Calculated properties

compound, symmetry, theory, result
tetragonal K2AlH5, "P4/mmm, #123", r²SCAN, D_calc 1.49 g cm⁻³; formation energy ΔEcp relative to the most competing phases -18 meV per atom; atomization energy per atom 2.44 eV atom⁻¹
triclinic Cu2ZnSiTeSe3, "P1, #1", HSE06, computed lowest direct bandgap 1.76 eV; computed band-gap energy (incl. SOC) 1.64 eV
orthorhombic LaMn2GeN, "Cmcm, #63", "r2SCAN+DMFT at 600 K with a fixed double counting, paramagnetic", band gap of the paramagnetic state from DMFT 0.0 eV; largest DMFT instantaneous local moment m_inst along the spin quantisation axis 3.39 Bohr magnetons; maximum persistent local magnetic moment along one axis in the paramagnetic state (DMFT) 3.09 Bohr magnetons
tetragonal Ce8Gd2O19, "P-4m2, #115", r2SCAN+U, altermagnetic (AM) stabilisation energy ΔE = min(E_non-AM) − min(EAM) -1.4 meV per magnetic atom